First-principles data

2H-AlN, Li-on-Al substitution complexed with a Ga-on-Al substitution (Li_Al–Ga_Al), charge -1, spin 1/2, about Cs symmetry, nucleus: Al with 4 N at 1.87 to 1.91 Å, 1.88 Å from the atom with the most spin, mean of 2 alike
functional: DFT-HSE06
²⁷Al nuclear quadrupole coupling constant (NQCC): 5.42 MHz
EFG asymmetry parameter η: 0.40
∫(ρ↑ − ρ↓) dV over the atom's Voronoi cell: -0.002 electrons
integrated s spin density inside the atomic PAW sphere: -0.003 electrons
p contribution to the site's PAW-sphere spin magnetisation: -0.005 electrons
d-orbital spin population in the atom's PAW sphere: 0.004 electrons